First-principles data

* Zn4TeSeS2 [Pm], 2 + 2 superlattice: PBEsol energy of formation -0.6 eV per atom
* SbAsS2I2 [Pmc21], 2 + 2 superlattice: PET-OMat-S+D3(BJ) (machine-learned potential) energy of formation -0.4 eV per atom
* PtNiZn2 [Pmmm]: r²SCAN energy of formation -0.4 eV per atom
* Sc2TaNbO8 [Cmmm], superlattice, 1/1 stacking: MACE-MPA-0 (machine-learned potential) energy of formation -3.2 eV per atom
* ScVAl2Sb2 [F222]: PBEsol energy of formation -0.2 eV per atom
* Cs4LiAgBi2 [C2/m], superlattice, 1/1 stacking: PBE+D3 (remark: doubtful: it includes the strain energy of another functional's geometry) energy of formation -0.4 eV per atom
* TaVCN [Pmm2], superlattice, 2/2 stacking: PET-OMat-S (machine-learned potential) energy of formation -0.7 eV per atom
* HgZnS2 [P63mc]: PBEsol energy of formation -0.5 eV per atom
* Th2N2BrCl [P4mm], superlattice, 1/1 stacking: PBEsol energy of formation -2.2 eV per atom
* magnesium metastannate [R3m]: SevenNet-0+D3(BJ) (machine-learned potential) energy of formation -2.1 eV per atom
* cubic CsGeBr3 [Pm-3m]: LDA (remark: doubtful: it includes the strain energy of another functional's geometry) energy of formation -1.4 eV per atom
* Pd4SnPbGe2 [Pm], superlattice, 1/1 stacking: LAK (remark: doubtful: it includes the strain energy of another functional's geometry) energy of formation -0.3 eV per atom